Simulation summary

When electron-impact ion-pair formation from gas-phase SnCl2I2 giving SnCl2I⁺ and I⁻ is calculated with B2GP-PLYP-D3(BJ)//ωB97X-D3(BJ) (remark: not checked against measurements), the thermochemical threshold at 0 K is 7.74 eV.
We ran ωB97M-V//ωB97X-D3(BJ) on the gas-phase ion-pair formation e⁻ + TiH → Ti⁺ + H⁻ + e⁻ (remark: not checked against measurements; unsure, as CCSD(T) disagrees) and found that its thermochemical threshold at 0 K is 8.11 eV.
When the gas-phase dissociative ionization e⁻ + NbCl → Nb⁺ + Cl + 2 e⁻ is calculated with CCSD(T)//ωB97X-D3(BJ) (remark: not checked against measurements; an atom's spin-orbit lowering may be too small), the thermochemical threshold at 0 K is 11.28 eV.
When the gas-phase dissociative electron attachment e⁻ + SnF(dmamp) → SnF + dmamp⁻ (dmamp: 1-dimethylamino-2-methyl-2-propoxo) is calculated with ωB97M-V//ωB97X-D3(BJ) (remark: not checked against measurements), the thermochemical threshold at 0 K is 2.39 eV.